We ran r2SCAN+rVV10 on La4B4Br5 [C2/m] and found that its elastic constant (C44) is 23.5 GPa, its elastic constant (C55) is 9.8 GPa, its elastic constant (C66) is 14.3 GPa, its elastic constant (C15) is 4.6 GPa, its elastic constant (C25) is 6.6 GPa and its elastic constant (C35) is 11.0 GPa. When ZnFeSi2O6 [C2/c] is calculated with r2SCAN+U, the elastic constant (C11) is 135 GPa, the elastic constant (C12) is 62.9 GPa, the elastic constant (C13) is 63.5 GPa, the elastic constant (C22) is 124 GPa, the elastic constant (C23) is 83.4 GPa and the elastic constant (C33) is 296 GPa. We ran DFT (r2SCAN) on the potassium platinum carbide K2PtC2 [P-3m1] and found that its hole mass (in the ab plane) is 44 m_e and its hole mass (along c) is 0.17 m_e. When the barium nickel palladium antimonide Ba2NiPdSb2 [P-6m2] is calculated with r2SCAN+rVV10, the shear modulus is 24.8 GPa, the Young's modulus is 65.1 GPa, the Poisson ratio is 0.31, the density is 6.56 g/cm³, the hydrostatic bulk modulus is 56.1 GPa and the universal anisotropy index is 0.27.